Simulation summary

Calculations on Rb2KVF6 in Fm-3m (-3.6% uniaxial strain along [111]) with WC yield a near-Fermi-level density of states (DOS, window half-width ≈ 0.2 eV) of 0.750 states/eV per atom, a DOS spin polarization near E$_{F}$ of 100 % and a largest atomic spin magnetic moment of 1.492 μ_B.
With GGA-PBE, we obtain for GaTi$_{2}$SeS$_{2}$ in C2 (-1.2% uniaxial strain along [010]) a near-Fermi-level density of states (DOS, window half-width ≈ 0.2 eV) of 0.739 states/eV per atom, a strain-induced change in total energy of 0.530 meV/atom and a uniaxial stress σ (positive in tension) of -0.851 GPa.
Calculations on MoWN$_{2}$ in P3m1 (+1% uniaxial strain along [11-20], other dimensions held) with GGA-PBE yield a near-Fermi-level density of states (DOS, window half-width ≈ 0.2 eV) of 0.689 states/eV per atom, a strain-induced change in total energy of 1.200 meV/atom and a uniaxial stress σ (positive in tension) of 3.361 GPa.
With GGA-PBEsol, we obtain for AgPt in P$\bar{6}$m2 (+2.25% uniaxial strain along [0001]) a near-Fermi-level density of states (DOS, window half-width ≈ 0.2 eV) of 0.389 states/eV per atom, an average Fermi velocity of 8.863 10⁵ m/s, a strain-induced change in total energy of 5.069 meV/atom and a uniaxial stress σ (positive in tension) of 5.088 GPa.
Calculations on In$_{3}$Mg in Pm$\bar{3}$m with GGA-PBEsol yield a near-Fermi-level density of states (DOS, window half-width ≈ 0.2 eV) of 0.384 states/eV per atom, an isotropic shear modulus μ (Hill approximation) of 9.70 GPa, a VRH Young's modulus of 27.26 GPa, an elastic tensor component C$_{11}$ of 57.36 GPa, an elastic tensor component C$_{12}$ of 42.58 GPa and an elastic tensor component C$_{44}$ of 11.64 GPa.
With TPSS, we obtain for GaAuSSe in R3m a near-Fermi-level density of states (DOS, window half-width ≈ 0.2 eV) of 0.395 states/eV per atom and an average Fermi velocity of 6.031 10⁵ m/s.
Calculations on CuFeNdSi$_{3}$ in P$\bar{6}$m2 with GGA-PBE (remark: doubtful: the average over energy may be far from the value at the Fermi level itself, and can even change the other way) yield a near-Fermi-level density of states (DOS, window half-width ≈ 0.2 eV) of 1.319 states/eV per atom.
With RPBE, we obtain for HfNbN2 in P4/mmm a near-Fermi-level density of states (DOS, window half-width ≈ 0.2 eV) of 0.447 states/eV per atom and an average Fermi velocity of 8.301 10⁵ m/s.
Calculations on MoZrS$_{4}$ in P$\bar{6}$m2 (-2.4% biaxial strain in the (0001) plane) with r2SCAN+rVV10 (remark: doubtful) yield a near-Fermi-level density of states (DOS, window half-width ≈ 0.2 eV) of 0.122 states/eV per atom.
With rVV10, we obtain for BaGa2Al2 in C2/m (remark: doubtful) a near-Fermi-level density of states (DOS, window half-width ≈ 0.2 eV) of 0.276 states/eV per atom.
With GGA-PBE, we obtain for MnWP$_{2}$Br$_{2}$ in P$\bar{6}$m2 a near-Fermi-level density of states (DOS, window half-width ≈ 0.2 eV) of 0.365 states/eV per atom, a DOS spin polarization near E$_{F}$ of -33.73 % and a largest atomic spin magnetic moment of 4.777 μ_B.
Calculations on hexagonal vanadium diboride (-2% biaxial strain in the (0001) plane) with GGA-PBE yield a near-Fermi-level density of states (DOS, window half-width ≈ 0.2 eV) of 0.424 states/eV per atom, an average Fermi velocity of 4.817 10⁵ m/s, a strain-induced change in total energy of 15.03 meV/atom and an average of the two in-plane principal stresses (tension taken as positive) of -15.73 GPa.
Calculations on δ′-niobium mononitride (+1% biaxial strain in the (0001) plane, other dimensions held) with GGA-PBE yield a near-Fermi-level density of states (DOS, window half-width ≈ 0.2 eV) of 0.210 states/eV per atom, an average Fermi velocity of 4.679 10⁵ m/s, a strain-induced change in total energy of 5.165 meV/atom and an average of the two in-plane principal stresses (tension taken as positive) of 7.380 GPa.
Calculations on TiZrHfN$_{3}$ in P3m1 (+1% uniaxial strain along [0001]) with GGA-PBEsol yield a near-Fermi-level density of states (DOS, window half-width ≈ 0.2 eV) of 0.341 states/eV per atom, a strain-induced change in total energy of 1.066 meV/atom and a uniaxial stress σ (positive in tension) of 3.269 GPa.
With GGA-PBEsol, we obtain for SnCuLi$_{2}$ in F$\bar{4}$3m (on the lattice of Li2AuSn) a near-Fermi-level density of states (DOS, window half-width ≈ 0.2 eV) of 0.281 states/eV per atom and an average Fermi velocity of 9.455 10⁵ m/s.
Calculations on SiGe in I$\bar{4}$m2 with WC yield a near-Fermi-level density of states (DOS, window half-width ≈ 0.2 eV) of 0.372 states/eV per atom and an average Fermi velocity of 12.96 10⁵ m/s.